Simulation summary

Si dangling bond (backed by three C) with P in place of the Si near the interface of nitrided SiO2 on the polar faces of 4H-SiC, d = 0.7 Å into 4H-SiC, interface 1, 4H-SiC (0001) (Si face)/nitrided SiO2; HSE06 hybrid DFT (remark: one site in one model; this method missed its lab check); trap energy E_T − E_V for the +1/0 transition, with E_V of 4H-SiC: 0.70 eV
Si vacancy near the Al2O3/4H-SiC(0001) interface, depth 3.3 Å in 4H-SiC from interface 1, Si-face (0001) 4H-SiC/Al2O3, 4-fold C-coordinated site; r2SCAN meta-GGA (remark: one site in one model; the same calculation in HSE06 missed its lab check); trap energy E_T − E_V for the -1/-2 transition, with E_V of 4H-SiC: 1.85 eV; trap energy E_T − E_V for the -2/-3 transition, with E_V of 4H-SiC: 2.38 eV